quartz (silicon dioxide) [P3₂21, no. 154], complex formed by a F-on-O substitution and an O monovacancy, charge 0, spin 1/2, about C1 symmetry, nucleus: O with 2 Si at 1.61 Å, 3.47 Å from the atom with the most spin by r2SCAN on HSE06 geometries => quadrupole coupling eQVzz/h of ¹⁷O -5.33 MHz, net spin on the atom (in its Voronoi cell) 0.037 electrons
monoclinic hafnium dioxide, complex formed by a F-on-O substitution and H in an interstitial position, charge +1, spin 1/2, on the O site with 3 Hf at a mean 2.08 Å, about C1 symmetry, nucleus: O with 4 Hf at 2.12 to 2.29 Å, 2.13 Å from the atom with the most spin by PBEsol on HSE06 geometries (remark: this charge is never the stable one; the sign means little, as η is near 1) => quadrupole coupling eQVzz/h of ¹⁷O 0.25 MHz